DFT results

Calculations on a Bi monomer at a close-packed step on Cu(100) with transition-state theory on PBEsol with r2SCAN+rVV10's prefactor (remark: the same calculation in r2SCAN+rVV10 missed its lab check on barriers; the prefactor is assumed, and may be tenfold off) yield a step-edge exchange rate per path for adatom descent at 25 °C of 120 s⁻¹, a step-edge exchange rate per path for adatom descent at 100 °C of 13000 s⁻¹, a step-edge exchange rate per path for adatom descent at 250 °C of 2.8e+06 s⁻¹ and a step-edge exchange rate per path for adatom descent at 400 °C of 5.4e+07 s⁻¹.
Calculations on the reaction AlH3(N(CH3)3)* → AlH2(N(CH3)3)* + H* on Al/Ir-terminated IrAl(110) precovered with 9.8 F per nm² (1.02 nm² of surface per periodic cell) with optB88-vdW//rev-vdW-DF2 (remark: the same calculation in rev-vdW-DF2 missed its lab check on clean surfaces' barriers; the surface itself rearranges; a bond is so stretched that an adsorbate may be little more than its pieces; the layer rearranges into a lower form than its reference; it may split as it lands; the layer has a lower arrangement that the search missed; counts from the reactant's rearranged layer; the top may be too high, as its layer is in a higher form than the reactant's; the search may have missed a lower arrangement of the layer; may include a further rebuilding of the surface) yield a transition-state energy relative to the adsorbed reactant of 0.44 eV.